DFT results

Calculations on PbCrTcO6 in P312 with r2SCAN yield a conduction-band density-of-states effective mass of 6.7 m_0, a conduction band effective density of states N_c at room temperature of 4.3e+20 cm^-3, an E(next same-spin CB) − E(lowest CB) of 0.24 eV, an E_CBM(opposite spin) − E_CBM of 0.37 eV, a m_h* of 1.1 m_0 and a hole DOS mass m_dh of 1.9 m_0.

With r2SCAN, we obtain for Ba3CaOs2O9 in P-3m1 a conduction-band density-of-states effective mass of 3.8 m_0, a conduction band effective density of states N_c at room temperature of 1.9e+20 cm^-3, an E(next same-spin CB) − E(lowest CB) of 0.20 eV, a m_h* of 2.5 m_0, a hole DOS mass m_dh of 6.5 m_0 and a valence band effective density of states N_v at room temperature of 4.2e+20 cm^-3.

Calculations on NaCa2C3H in P4/mbm with r2SCAN yield a conduction-band density-of-states effective mass of 2.2 m_0, a conduction band effective density of states N_c at room temperature of 8.2e+19 cm^-3, an energy offset of the second conduction band from the first of 0.21 eV, a m_h* of 0.64 m_0, a hole DOS mass m_dh of 0.71 m_0 and a valence band effective density of states N_v at room temperature of 1.5e+19 cm^-3.

With r²SCAN+rVV10, we obtain for POCl2F in P2_1/c a conduction-band density-of-states effective mass of 0.95 m_0, a conduction band effective density of states N_c at room temperature of 2.3e+19 cm^-3, an energy offset of the second conduction band from the first of 0.41 eV, a m_h* of 13 m_0, a hole DOS mass m_dh of 14 m_0 and a valence band effective density of states N_v at room temperature of 1.3e+21 cm^-3.

With r²SCAN+rVV10, we obtain for Ta2Se9 in C2/c a conduction-band density-of-states effective mass of 1.9 m_0, a conduction band effective density of states N_c at room temperature of 6.4e+19 cm^-3, an energy offset of the second conduction band from the first of 0.00 eV, a m_h* of 2.7 m_0, a hole DOS mass m_dh of 3.5 m_0 and a valence band effective density of states N_v at room temperature of 1.7e+20 cm^-3.

Calculations on ordered Ba0.5Sr0.5CO3 in C2/c with r2SCAN yield a conduction-band density-of-states effective mass of 1.7 m_0, a conduction band effective density of states N_c at room temperature of 5.4e+19 cm^-3, an energy offset of the second conduction band from the first of 0.29 eV, a m_h* of 3.2 m_0, a hole DOS mass m_dh of 4.1 m_0 and a valence band effective density of states N_v at room temperature of 2e+20 cm^-3.

With r²SCAN+rVV10, we obtain for BaMgCdBr6 in P-31c a conduction-band density-of-states effective mass of 0.45 m_0, a conduction band effective density of states N_c at room temperature of 7.5e+18 cm^-3, an energy offset of the second conduction band from the first of 0.30 eV, a m_h* of 5.7 m_0, a hole DOS mass m_dh of 11 m_0 and a valence band effective density of states N_v at room temperature of 8.8e+20 cm^-3.

Calculations on Na2CuH3 in Cmce with r2SCAN yield a conduction-band density-of-states effective mass of 2.9 m_0, a conduction band effective density of states N_c at room temperature of 1.2e+20 cm^-3, an energy offset of the second conduction band from the first of 0.00 eV, a m_h* of 1.1 m_0, a hole DOS mass m_dh of 1.7 m_0 and a valence band effective density of states N_v at room temperature of 5.5e+19 cm^-3.

With r²SCAN+rVV10, we obtain for C12H9NO4 in P-1 a conduction-band density-of-states effective mass of 9.8 m_0, a conduction band effective density of states N_c at room temperature of 7.7e+20 cm^-3, an energy offset of the second conduction band from the first of 0.16 eV, a m_h* of 24 m_0, a hole DOS mass m_dh of 16 m_0 and a valence band effective density of states N_v at room temperature of 1.6e+21 cm^-3.

Calculations on Rb2AgAu3I8 in C2/c with r²SCAN+rVV10 yield a conduction-band density-of-states effective mass of 1.2 m_0, a conduction band effective density of states N_c at room temperature of 3.2e+19 cm^-3, an energy offset of the second conduction band from the first of 0.12 eV, a m_h* of 1.1 m_0, a hole DOS mass m_dh of 3.0 m_0 and a valence band effective density of states N_v at room temperature of 1.3e+20 cm^-3.

With r2SCAN, we obtain for K2PaNpN4 in P2/m a conduction-band density-of-states effective mass of 3.9 m_0, a conduction band effective density of states N_c at room temperature of 1.9e+20 cm^-3, an E(next same-spin CB) − E(lowest CB) of 0.03 eV, an E_CBM(opposite spin) − E_CBM of 0.36 eV, a m_h* of 9.3 m_0 and a hole DOS mass m_dh of 7.3 m_0.

Calculations on Rb4Pa3US12 in Im-3m with r²SCAN+rVV10 yield a conduction-band density-of-states effective mass of 7.4 m_0, a conduction band effective density of states N_c at room temperature of 5.1e+20 cm^-3, an E(next same-spin CB) − E(lowest CB) of 0.00 eV, a m_h* of 0.65 m_0, a hole DOS mass m_dh of 3.2 m_0 and a valence band effective density of states N_v at room temperature of 1.5e+20 cm^-3.

Calculations on CsRbAgCl3 in P2_1/m with r²SCAN+rVV10 yield a conduction-band density-of-states effective mass of 0.78 m_0, a conduction band effective density of states N_c at room temperature of 1.7e+19 cm^-3, an energy offset of the second conduction band from the first of 1.58 eV, a m_h* of 5.3 m_0, a hole DOS mass m_dh of 9.1 m_0 and a valence band effective density of states N_v at room temperature of 6.9e+20 cm^-3.

With r2SCAN, we obtain for Bi2Cu2O2TeS in P4mm a conduction-band density-of-states effective mass of 0.71 m_0, a conduction band effective density of states N_c at room temperature of 1.5e+19 cm^-3, an energy offset of the second conduction band from the first of 0.68 eV, a m_h* of 0.53 m_0, a hole DOS mass m_dh of 3.4 m_0 and a valence band effective density of states N_v at room temperature of 1.6e+20 cm^-3.

With r²SCAN+rVV10, we obtain for Cs2CaCe2S6 in C2/m a conduction-band density-of-states effective mass of 27 m_0, a conduction band effective density of states N_c at room temperature of 3.4e+21 cm^-3, an energy offset of the second conduction band from the first of 0.00 eV, a m_h* of 2.5 m_0, a hole DOS mass m_dh of 4.4 m_0 and a valence band effective density of states N_v at room temperature of 2.3e+20 cm^-3.

Calculations on Ba2Cu2GaF12 in P-1 with r2SCAN yield a conduction-band density-of-states effective mass of 14 m_0, a conduction band effective density of states N_c at room temperature of 1.4e+21 cm^-3, an E(next same-spin CB) − E(lowest CB) of 0.72 eV, a m_h* of 14 m_0, a hole DOS mass m_dh of 9.6 m_0 and a valence band effective density of states N_v at room temperature of 7.4e+20 cm^-3.